Calculated properties

Pd4Au3Sn2 (C2/m), (010) surface, 6.2 Å film by PET-OMat-S (machine-learned potential) → surface energy 0.93 J/m2
AsCNbZr (No. 164), (112̄0) facet, t_film = 8.4 Å by DFT-HSE06 (remark: doubtful: it includes the strain energy of another functional's geometry) → surface energy 2.36 J/m2
Pd-Au-In compound Pd₈AuIn₂ (No. 12), (001) facet, t_film = 18.1 Å by r2SCAN+SOC (remark: doubtful: it includes the strain energy of another functional's geometry) → surface energy 1.49 J/m2
pentamagnesium digallide (No. 15), (001) facet, t_film = 4.5 Å by DFT-r2SCAN (remark: doubtful: it includes the strain energy of another functional's geometry) → surface energy 0.76 J/m2
Cd₂Hg₂SSe₃ (No. 156), (112̄0) facet, t_film = 4.3 Å by DFT (LDA) (remark: doubtful: it includes the strain energy of another functional's geometry) → surface energy 0.35 J/m2
Ba-Zn-In-Sn compound BaZn₂InSn (No. 129), (100) facet, t_film = 9.3 Å by DFT-PBEsol → surface energy 0.78 J/m2
silver antimony ditelluride (No. 12), (010) facet, t_film = 4.3 Å by DFT-PBEsol → surface energy 0.32 J/m2
platinum gallium germanide PtGaGe (No. 216), (110) facet, t_film = 10.5 Å by DFT (LDA) (remark: doubtful: it includes the strain energy of another functional's geometry) → surface energy 1.29 J/m2
Br₆SeTl₂ (No. 87), (101) facet, t_film = 17.7 Å by DFT-r2SCAN → surface energy 0.07 J/m2
LaRhNiSnAs (P4/nmm), (100) surface, 12.8 Å film by optPBE-vdW (remark: doubtful: it includes the strain energy of another functional's geometry) → surface energy 0.96 J/m2
SrNiGe2 (R-3m), (11-20) surface, 4.0 Å film by MACE-MPA-0 (machine-learned potential) → surface energy 0.75 J/m2
MoCu (P4/mmm), (110) surface, 3.6 Å film by r2SCAN+rVV10 (remark: doubtful: it includes the strain energy of another functional's geometry) → surface energy 2.32 J/m2
AsBe₂PSr (No. 107), (100) facet, t_film = 7.4 Å by DFT (LDA) (remark: doubtful: it includes the strain energy of another functional's geometry) → surface energy 0.83 J/m2
Rh-Pd-Ga compound RhPdGa (No. 107), (110) facet, t_film = 12.3 Å by DFT-PBEsol → surface energy 1.69 J/m2
sodium cadmium titanium oxide Na₂CdTiO₄ (No. 82), (100) facet, t_film = 7.6 Å by DFT (LDA) (remark: doubtful: it includes the strain energy of another functional's geometry) → surface energy 1.06 J/m2
tantalum niobium germanide TaNbGe (No. 62), (001) facet, t_film = 16.9 Å by DFT-HSE06 (remark: doubtful: it includes the strain energy of another functional's geometry) → surface energy 2.44 J/m2
Ca₂Fe₂Ge₂N (No. 12), (010) facet, t_film = 9.8 Å by WC (remark: doubtful: it includes the strain energy of another functional's geometry) → surface energy 1.76 J/m2
Ge₂Se₂SnTe (No. 36), (110) facet, t_film = 11.4 Å by DFT (LDA) (remark: doubtful: it includes the strain energy of another functional's geometry) → surface energy 0.23 J/m2
As₂BaSe₆Te₂ (No. 2), (110) facet, t_film = 4.3 Å by DFT-PBEsol → surface energy 0.18 J/m2
CdZn4SeTe4 (Imm2), (100) surface, 8.6 Å film by DFT-r2SCAN → surface energy 0.32 J/m2
Sr-Au-Ga compound Sr₂Au₃Ga₆ (No. 189), (101̄0) facet, t_film = 13.6 Å by DFT-HSE06 (remark: doubtful: it includes the strain energy of another functional's geometry) → surface energy 0.82 J/m2
Au-Sn compound Au₃Sn₄ (No. 12), (100) facet, t_film = 3.8 Å by vdW-DF3-opt2 (remark: doubtful: it includes the strain energy of another functional's geometry) → surface energy 0.81 J/m2
cadmium tin selenide Cd₄SnSe₅ (No. 139), (100) facet, t_film = 6.0 Å by DFT-HSE06 (remark: doubtful: it includes the strain energy of another functional's geometry) → surface energy 0.57 J/m2
Ta-Fe-Co compound Ta₄FeCo (No. 97), (100) facet, t_film = 12.1 Å by HISS (remark: doubtful: it includes the strain energy of another functional's geometry) → surface energy 3.21 J/m2
potassium lithium copper chloride KLiCu₂Cl₄ (No. 23), (001) facet, t_film = 16.0 Å by DFT-PBEsol → surface energy 0.10 J/m2
MnAl6Si2 (P-62m), (10-10) surface, 5.9 Å film by PBEsol+SOC → surface energy 1.11 J/m2
AgBaNaSe₄Sn (No. 82), (100) facet, t_film = 7.4 Å by N12-SX (remark: doubtful: it includes the strain energy of another functional's geometry) → surface energy 0.19 J/m2
Y-Hf-Pt-Ga compound YHfPt₄Ga₂ (No. 187), (112̄0) facet, t_film = 10.7 Å by DFT-PBEsol → surface energy 1.69 J/m2
CsRbPdSe2 (Imm2), (010) surface, 7.6 Å film by DFT-PBEsol → surface energy 0.35 J/m2
zinc metatitanate (No. 36), (010) facet, t_film = 6.8 Å by DFT-PBEsol → surface energy 0.49 J/m2
dinickel silicide (No. 129), (100) facet, t_film = 15.3 Å by HSE03 (remark: doubtful: it includes the strain energy of another functional's geometry) → surface energy 1.94 J/m2
As₂GaIn₄P₃ (No. 44), (100) facet, t_film = 4.1 Å by PET-OMAD-S (machine-learned potential) → surface energy 0.54 J/m2